First-principles data

formula  space group  method  remark  result  measured
MnTbGe  #62  r²SCAN  4f moments left out  maximum on-site magnetic moment 3.85 Bohr magnetons; saturation magnetic polarisation J_s 0.00 T; magnitude of the spin polarization at the Fermi level 0.00 %; FM stabilisation energy against the most favourable competing order -83 meV per magnetic atom  -
spinel manganous ferrite  #227  r2SCAN+U  -  maximum on-site magnetic moment 3.99 Bohr magnetons; saturation magnetic polarisation J_s 0.75 T; FM stabilisation energy against the most favourable competing order -170.2 meV per magnetic atom  ordered moment 4.6 μB (spinel, powder, for Mn, 4.2 K, mean over tetrahedral A site, about 81% Mn, rest Fe, neutron diffraction), saturation magnetisation 0.515 T (298 K)